Computed values

## pristine (101) facet of anatase TiO2, surface Ti atom (bonded to 5 O, and to N of the adsorbate; 0.7 Å below the adsorbate-free surface's top heavy atom) beside intact adsorbed benzotriazole, adsorption density 0.86 nm⁻²
r2SCAN+rVV10 results
shortest Ti–O bond length: 1.82 angstrom
maximum bond distance r_max(Ti–O): 2.06 angstrom
d(Ti–N_ads): 2.28 angstrom

## polar o-HfO2 with 6.25% of the cations replaced by La and 1.56% of the O sites left vacant as compensation, (111) film, εxx = εyy = +3%, single SQS cell (Hf30La2O63)
DFT (LDA) results
remark: not checked against measurements
εr^S (static, mean): 28.5
static dielectric constant perpendicular to the film plane at constant strain: 26.5
one third of the trace of the optical dielectric tensor: 5.11
ε11^S (static, a = long axis): 22.5
static relative permittivity εr along the b axis at constant strain: 29.1
κ along the polar axis c (static, fixed strain): 34.0

## aqueous Si(OH)2F-OSiH3 + H3PO4 reaction (Si–O cleavage, SiO2 cluster model), cluster-continuum, 1 added explicit waters, etchant at 1 M, addition–elimination via an adduct
ωB97M-V/SMD//B3LYP-D4 results
remark: this method missed its lab check
ΔGRC relative to isolated reactants (T = 25 °C): 11.9 kJ/mol
first transition-state free energy referenced to the reactants at infinite separation (silicon–oxygen bond formation, 25 °C): 28.6 kJ/mol
G_rel of the 1st intermediate (adduct, T = 25 °C, referenced to separated reactants): 24.0 kJ/mol
relative Gibbs energy of TS2 (hydrogen transfer, 25 °C, separated reactants as zero): 57.5 kJ/mol
Gibbs free energy change from the separated reactants to the second intermediate, an adduct, at 25 °C: 53.0 kJ/mol
Gibbs energy ΔG of the post-reactive complex relative to the reactants at infinite separation (25 °C): 28.7 kJ/mol

## BAs (F-43m) with S on 3.12% of the As sites (1.1×10²¹ cm⁻³), periodic array of neutral dopants, at the undoped r2SCAN lattice, no spin-orbit coupling
LAK on r2SCAN geometries results
remark: the same calculation in HSE06 missed its lab check
optical mass m_opt of the unperturbed host bands filled to the same electron concentration: 0.376 m0
bare plasma frequency ωp of the pristine host under rigid-band n-type doping to the same carrier density: 2.04 eV

## second saddle point on the aqueous HF2⁻ cleavage path of the Si-Si bond of SiH2(SiH3)-SiH3 (cluster model of silicon), 4 further explicit waters, etchant at 1 mol/L, associative path; at this point: Si-Si breaks and 2 H transfers
B3LYP-D4/C-PCM results
Si-Si bond distance (bond to the leaving group): 3.403 angstrom
absolute value of the imaginary frequency: 819 cm-1

## CH3Br(ads) → CH3(ads) + Br(ads) on the W(110) surface
harmonic transition-state theory on rev-vdW-DF2 results
remark: this method missed its lab check on barriers
base-10 logarithm of the forward reaction rate constant in s⁻¹ at 200 °C: 10.7
base-10 logarithm of the forward reaction rate constant in s⁻¹ at 300 °C: 11.2
base-10 logarithm of the forward reaction rate constant in s⁻¹ at 400 °C: 11.5
log10(k_rev/s⁻¹) at 300 °C, per site at unit coverages: -9.1
log10 of the reaction probability per gas-surface collision at 300 °C: 0.0

## bare Mo(110), band of the C-H stretch of CH bonded to two C and Mo (the higher in wavenumber of 2 such; 2 modes per cell) at the reacting site after the step aniline → NHPh* + H* (aniline dissociates at a bond to H), 1.1 nm² cell
r2SCAN+rVV10 results
remark: not checked against measurements; the product may have lower forms
IR intensity per cell from the dynamic dipole normal to the surface: 0.3 km/mol

## (101) face of α-cristobalite (SiO2) bearing 4.9 single silanols (≡Si–OH) per square nanometre, reaction O-SiHCl2* + H2O2 → O-SiHCl(OOH)* + HCl (co-reactant's ligand exchange; following O-H* + SiHCl3 → O-SiHCl2* + HCl; the grafted Si is bonded to one O of the surface), 1.63 nm² supercell
transition-state theory on HSE06-D3(BJ)//r2SCAN+rVV10 with a CCSD(T) cluster correction results
remark: r2SCAN+rVV10 missed its lab check on barriers; a higher saddle may lie on the way
lg(k/s⁻¹) for passage over the barrier from the adsorbed state at 300 °C: 4.8
lg(k/s⁻¹) for passage over the barrier from the adsorbed state at 400 °C: 5.7

## W segregant at the Ta-terminated Ir(111)/WC-type TaN(0001) coincidence interface, one impurity atom per 1.02 nm², near-coincidence match of 16:13 surface cells, in-plane rotation 13.9°, misfit accommodated by straining TaN 2.7% and 2.7%
RPBE results
remark: the same calculation in r2SCAN missed its lab check; an idealized interface, with no sites tried inside the TaN; the conductor would break within itself first
Rice-Wang embrittlement energy per solute atom, signed negative for embrittlers and positive for cohesion enhancers, solute ending up on the TaN fracture surface: 2.32 eV

## H-terminated diamond(001)-(2×1), neutral Ge atom on C's site, 1.01 nm² surface cell
ωB97M-V//r2SCAN+rVV10 results
remark: r2SCAN+rVV10 missed its lab check
energy change on moving the atom from the ninth layer to the top layer: -4.64 eV
E(layer 2) − E(layer 9): -2.91 eV
third-layer segregation energy between the dimer rows, referenced to the ninth layer, negative if favourable: -2.34 eV
segregation energy from the ninth to the third atomic layer (under a dimer row), negative if favourable: 0.24 eV
segregation energy from the ninth to the fourth atomic layer (between the dimer rows), negative if favourable: -1.38 eV
fourth-layer segregation energy under a dimer row, referenced to the ninth layer, negative if favourable: 0.96 eV

## hexagonal TaSi2 (space group P6222), interstitial vanadium diffusion
PBEsol on r2SCAN geometries results
remark: not checked against measurements
Em (3D): 1.45 eV
transition-state solution energy of V, highest saddle, vs. elemental bulk V: 5.16 eV

## reaction Ni(dmap)2* → Ni(CH3N(CH3)CH2C(CH3)O)(dmap)* + H* on Al-terminated Ni2Al3(10-11), dmap: 1-dimethylamino-2-propoxide
RPBE//rev-vdW-DF2 results
remark: this method puts whole depositions too far uphill; a bond is so stretched that an adsorbate may be little more than its pieces
energy change of the surface reaction, each species adsorbed on its own: 0.52 eV

## 4H-SiC (space group P63mc), O on C's site next to Sc on Si's site, on the hexagonal site of C and the quasi-cubic site of Si, net spin 1 μB at charge 0 and 0 μB at charge -1
DFT-HSE06 results
(0/-1) CTL above the VBM: 2.61 eV
(0/-1) CTL below the CBM: 0.53 eV

## amorphous ternary oxide containing indium and gallium in a mole ratio of 1 to 1, Ga atom (bonded to 4 O; 3.38 Å from the defect) at interstitial H (charge +1; as a hydroxyl; nearest metals In at 2.5 Å, In at 2.6 Å, In at 2.7 Å, Ga at 2.8 Å and Ga at 2.8 Å)
DFT-r2SCAN results
remark: not checked against measurements; a learned potential made the glass; includes a lasting rearrangement of the glass; without the cell's charged background, about 0.2 eV higher per unit of positive charge; with the core hole its sign may differ
ΔEB(Ga 1s, initial state) with respect to the pristine-film Ga average: 0.12 eV
change in the atom's initial-state Ga 1s binding energy on introducing the defect: -0.06 eV

## amorphous ternary oxide containing indium and gallium in a mole ratio of 2 to 1, In atom (bonded to 5 O at 2.07 to 2.34 Å), pristine, quenched model 6
DFT-r2SCAN results
remark: such values missed their lab check, which had only other elements; a learned potential made the glass
QCC C_Q for In-115: -130 MHz
η (EFG): 0.74

## MgO, Sn_Mg defect, total magnetization (μB): 1 for q = +1, 0 for q = 0
HISS results
remark: one charge is never the lowest (negative U); such values missed their lab check
structural relaxation energy of the q = +1 state from the atomic positions of the q = 0 state: 1.49 eV
Huang-Rhys parameter for charge state +1, from the relaxed geometry of charge state 0: 19
effective phonon energy at charge +1, +1/0 configuration coordinate: 75 meV
structural relaxation energy of the q = 0 state from the atomic positions of the q = +1 state: 1.54 eV
Huang-Rhys parameter for charge state 0, from the relaxed geometry of charge state +1: 19
effective phonon energy at charge 0, +1/0 configuration coordinate: 77 meV

## Ia-3 phase of In2O3 in which bismuth substitutes for 6.25% of the indium atoms (1.9×10²¹ dopants per cm³), charge-neutral periodic doping, site bonded to 6 oxygen atoms, cell fixed to the undoped r2SCAN lattice, dopant site symmetry -3, no spin-orbit interaction
DFT-r2SCAN results
remark: not checked against measurements; another form is close in energy, and other methods may prefer it; the conduction band edge is ill-defined
energy of the lowest split conduction-band-edge level in the doped crystal relative to the undoped edge: -1.195 eV
spectral weight (split conduction band edge, lowest level): 49 %
ΔE of the second-lowest split CBM level (doped minus undoped): 0.840 eV
spectral weight carried by the second-lowest level arising from the conduction-band-edge splitting: 48 %

## hexagonal WC (space group P-6m2), Be_C defect
RPBE on r2SCAN geometries results
remark: not checked against measurements
Be impurity formation energy, referenced to bulk Be and diamond: 3.50 eV

## monoclinic HfO2, Zr_Hf–Nb_Hf center, charge -1, spin 1, about C1 symmetry, nucleus: Zr with 7 O at 1.99 to 2.28 Å, part of the defect, 3.92 Å from the atom with the most spin
r2SCAN on HSE06 geometries results
remark: not checked against measurements
⁹¹Zr quadrupole coupling constant CQ: -30.4 MHz

## amorphous In-Ga oxide (In:Ga = 1:5), O atom (bonded to 3 Ga; 2.79 Å from the defect) at interstitial H (charge -1; as a hydroxyl; nearest metals Ga at 2.4 Å, Ga at 2.5 Å, In at 2.6 Å, Ga at 3.0 Å and Ga at 3.1 Å)
DFT-r2SCAN results
remark: such values missed their lab check; a learned potential made the glass; metals trap two of the electrons, and in HSE06 such forms are almost never as stable as charge +1
nuclear quadrupole coupling constant C_Q of ¹⁷O: 6.09 MHz
η (EFG): 0.42

## amorphous In-Zn oxide (In:Zn = 1:1), In atom (bonded to 6 O at 2.09 to 2.51 Å), defect-free, quenched sample 5
DFT-r2SCAN results
remark: such values missed their lab check, which had only other elements; a learned potential made the glass
QCC C_Q for In-115: 244 MHz
η (EFG): 0.08

## GaN (P63mc) with As on 6.25% of the N sites (2.7×10²¹ cm⁻³), periodic array of neutral dopants, at the undoped r2SCAN lattice, no spin-orbit coupling
DFT-r2SCAN results
remark: not checked against measurements; the valence band edge is ill-defined
valence band edge shift due to doping (lowest split component): -0.229 eV
spectral weight of the lowest sublevel of the split valence band edge: 61 %
doping-induced shift of the second-lowest VBM-derived level: 1.185 eV
second-lowest-sublevel spectral weight of the split valence band edge Ev: 29 %

## gas-phase ion-pair formation e⁻ + MnCp(CO)2(NH3) → MnCp(CO)(NH3)⁻ (as loosely held pieces) + CO⁺ + e⁻
B2GP-PLYP-D3(BJ)//ωB97X-D3(BJ) results
remark: not checked against measurements; the double hybrid and the other functionals disagree
0 K thermochemical limit for the reaction: 16.74 eV

## the aqueous cleavage of the Si-O bond of Si(OSiH3)F2-OSiH3 (a cluster model of SiO2) by H3PO4, 4 further explicit waters, etchant at 1 mol/L, associative path
ωB97M-V/SMD//B3LYP-D4 results
remark: this method missed its lab check
Δ‡G at 25 °C (greatest increase from the reactants or any preceding local minimum): 55.5 kJ/mol
per-bond log10 TST rate (rate in s⁻¹) for 1 M etchant at T = 25 °C: 3.1
log k2 (Eyring, per bond, k2 in M⁻¹ s⁻¹, 25 °C, infinite dilution): 3.1